First-principles data

ZrSnS2Se2 (C2/m, No. 12), isolated sheet, thickness 1 layer
functional: r²SCAN+D3(BJ)
ionization energy: 6.5 eV

BiSbSeTe2, isolated sheet
functional: r2SCAN
remark: doubtful
ionization energy: 5.3 eV

RbAgHgTe2 (C2/m, No. 12), (100) surface plane, slab thickness = 20.6 Å
functional: r2SCAN
ionization energy: 4.1 eV

Ba2SrCl6 (Immm, No. 71), (110) surface plane, slab thickness = 8.2 Å
functional: PBEsol
ionization energy: 7.1 eV

RbMnO4 (Pnma, No. 62), (001) surface plane, slab thickness = 3.8 Å
functional: HSE12s
ionization energy: 8.7 eV

K4ZnSb2 (R-3m, No. 166), (10-10) surface plane, slab thickness = 5.1 Å
functional: r²SCAN+D3(BJ)
ionization energy: 1.9 eV

InTe, isolated sheet
functional: HISS
ionization energy: 6.0 eV

Li2TiN2 (P-3m1, No. 164), (11-20) surface plane, slab thickness = 6.1 Å
functional: GAM
ionization energy: 3.8 eV

Hf3Ti2S2Se8 (C2/m), sheet, 2 layers
functional: r²SCAN+D3(BJ)-ATM
ionization energy: 5.7 eV

TiP2O6F2 (P-3), sheet, 1 layer
functional: HSEsol
ionization energy: 9.7 eV

arsenopyrite-type RhP2 (P2_1/c, No. 14), (100) surface plane, slab thickness = 15.8 Å
functional: HSE06
ionization energy: 5.5 eV

CdZn4SSe4 (I-4m2, No. 119), (100) surface plane, slab thickness = 6.0 Å
functional: LDA
ionization energy: 5.6 eV

CdI2 (R-3m, No. 166), isolated sheet, N = 2 layers
functional: HISS
ionization energy: 7.3 eV

Pt2PdSe6 (P-31m), sheet, 1 layer
functional: LDA
ionization energy: 5.7 eV

Al2Si2P3Br3 (P31m, No. 157), isolated sheet, thickness 1 layer
functional: mTASK
remark: doubtful
ionization energy: 6.5 eV

HgSbP (P3m1, No. 156), (11-20) surface plane, slab thickness = 3.8 Å
functional: r2SCAN
ionization energy: 4.8 eV